Calculated properties

BaZn$_2$O$_3$ [No. 36], temperature: 600 | self-consistent phonons (a learned potential corrected by r2SCAN, on DFT's structure as the potential relaxed it when warm) | lowest static phonon frequency in the supercell at 600 K (SCPH, r2SCAN-corrected potential): -8 cm^-1 | lowest cell-doubling ω$_{static}$ (SCPH, 600 K, r2SCAN-corrected MLP): -8 cm^-1 | static ω(Γ) of the lowest optical branch at T = 600 K (SCPH, ML potential corrected to r2SCAN): 62 cm^-1 | degree of anharmonicity at 600 K (SCPH, machine-learned potential corrected to r2SCAN): 0.363 | V(600 K) from SCPH with an ML potential corrected to r²SCAN: 15.11 Å³ per atom | vibrational contribution to the free energy at 600 K by SCPH with an interatomic potential corrected to the r2SCAN level: -99.4 meV/atom